r²SCAN predicts that C on O's site next to Ga on Zr's site in monoclinic ZrO2 (space group P21/c) (charge +3, on the O site with 3 Zr at 2.05 to 2.16 Å) (remark: such values missed their lab check) has an initial-state O 1s binding-energy shift from the perfect crystal (one atom 1.9 Å from the defect's centre, the lower in value of 2 sorts there) of 2.69 eV, an initial-state O 1s binding-energy shift from the perfect crystal (one atom 1.9 Å from the defect's centre, the higher in value of 2 sorts there) of 2.79 eV, an initial-state O 1s binding-energy shift from the perfect crystal (one atom 2.1 Å from the defect's centre) of 0.88 eV, an initial-state O 1s binding-energy shift from the perfect crystal (one atom 2.4 Å from the defect's centre) of 0.60 eV, an initial-state O 1s binding-energy shift from the perfect crystal (one atom 2.8 Å from the defect's centre) of 0.60 eV and an initial-state O 1s binding-energy shift from the perfect crystal (one atom 2.9 Å from the defect's centre) of 0.52 eV.

r²SCAN gives Si_La-v_O in hexagonal lanthanum(III) oxide (space group #164) (net charge +1, at the O lattice position having 4 La atoms 2.37 to 2.45 Å away) (remark: such values missed their lab check) an initial-state O 1s binding-energy shift from the perfect crystal (one atom 2.1 Å from the defect's centre) of 0.66 eV, an initial-state O 1s binding-energy shift from the perfect crystal (mean over 2 atoms 2.5 Å from the defect's centre) of 0.49 eV, an initial-state O 1s binding-energy shift from the perfect crystal (mean over 2 atoms 3.3 Å from the defect's centre, the lower in value of 2 sorts there) of -0.23 eV, an initial-state O 1s binding-energy shift from the perfect crystal (mean over 2 atoms 3.3 Å from the defect's centre, the higher in value of 2 sorts there) of 0.19 eV, an initial-state O 1s binding-energy shift from the perfect crystal (one atom 3.8 Å from the defect's centre) of 0.23 eV and an initial-state O 1s binding-energy shift from the perfect crystal (one atom 4.5 Å from the defect's centre) of -0.25 eV.

r²SCAN gives C_O-Ta_Hf in ordered Hf0.5Zr0.5O2 (space group #7) (polar orthorhombic phase, alternating Hf/Zr (001) layers, charge state -3, O site coordinated by 2 Hf (2.13–2.25 Å) and 2 Zr (2.13–2.26 Å)) (remark: such values missed their lab check) an initial-state O 1s binding-energy shift from the perfect crystal (one atom 3.2 Å from the defect's centre) of -0.49 eV, an initial-state O 1s binding-energy shift from the perfect crystal (one atom 3.3 Å from the defect's centre) of -0.50 eV, an initial-state O 1s binding-energy shift from the perfect crystal (one atom 3.5 Å from the defect's centre) of -0.38 eV, an initial-state O 1s binding-energy shift from the perfect crystal (one atom 3.6 Å from the defect's centre) of -0.46 eV and an initial-state O 1s binding-energy shift from the perfect crystal (one atom 4.4 Å from the defect's centre) of -0.59 eV.